Within GGA-PBEsol, ScFe2 [Fd-3m] is found to have a modulus of rigidity of 73 GPa and an E-modulus of 189 GPa.